DFT results

Q: What does r2SCAN give for Ti2Rh2Co3Ni in Fmmm (+2.4% uniaxial strain along [001], other dimensions held)?
A: The nearest-neighbor distance averaged over all atoms is 2.569 Å, the shortest center-to-vertex distance in the Co coordination polyhedron is 2.569 Å and the distance from cobalt to the furthest atom in its first coordination sphere is 2.626 Å.